Calculated properties

triclinic YBrClI (P1̄) was studied in RS-DDH, where its calculated minimum direct band gap equals 4.229 eV.
Within hybrid DFT (HSE06), rhombohedral Ga₄Al₂PSb₅ (R3) is found to have a calculated minimum direct band gap of 0.677 eV.
tetragonal LaYAl₂O₆ (P4/mmm) was studied in hybrid DFT (HSE06), where its calculated minimum direct band gap equals 5.057 eV.
orthorhombic LuTaO₄ (Cmc2₁) was studied in optPBE-vdW, where its calculated minimum direct band gap equals 3.802 eV.
Within HSE06+D3(BJ), orthorhombic TeS₂ (P2₁2₁2₁) is found to have a calculated minimum direct band gap of 1.599 eV.
Within mBJ, tetragonal TlInTe₂ (-1% (100) biaxial strain) is found to have a calculated minimum direct band gap of 1.181 eV.
trigonal HfZr₂S₆ (P3̄1m) (using the HfTi₂S₆ cell parameters) was studied in PBE0, where its calculated minimum direct band gap equals 2.774 eV.
Within hybrid DFT (HSE06), monoclinic Ga₂S₃ (Cm) (uniaxially strained by -0.8% along [001]) is found to have a calculated minimum direct band gap of 2.640 eV. In experiments on unstrained Ga2S3 (Cc), the band gap is 2.8 eV.